Computed values

| Compound | Method | Film–substrate separation [Å] |
|---|---|---|
| Ru(0001) on YTaO4(−111) (M′-fergusonite structure) | r2SCAN+rVV10 | 1.85 |
| Rh(001) coating on Sn-ended CaSnO₃(010) (orthorhombic perovskite structure) | r2SCAN+rVV10 | 1.96 |
| Ga(010) coating on TiO₂(101) (anatase structure) | r2SCAN+rVV10 | 1.96 |
| Ru(0001) coating on LiCl(001) (rock salt structure) | r2SCAN+rVV10 | 2.75 |
| Ti(0001) on Li2O(111) (antifluorite structure) | r2SCAN+rVV10 | 2.51 |
| Cu(111) coating on HfO₂(110) (polar orthorhombic hafnia structure) | r2SCAN+rVV10 | 2.06 |
| Pt₃Sn(111) coating on CdF₂(111) (fluorite structure) | r2SCAN+rVV10 | 2.32 |
| Cd(0001) coating on Li₂O(110) (antifluorite structure) | r2SCAN+rVV10 | 2.62 |
| Bi(0001) coating on BaWO₄(001) (scheelite structure) | r2SCAN+rVV10 | 2.84 |
| Ni(111) coating on Ti₂N(110) (anti-rutile structure) | r2SCAN+rVV10 | 1.48 |
| Rh(111) on Pd2Si(0001) (Fe2P structure) | r2SCAN+rVV10 | 1.56 |
| Mo(110) coating on ZnO(112̄0) (wurtzite structure) | r2SCAN+rVV10 | 1.33 |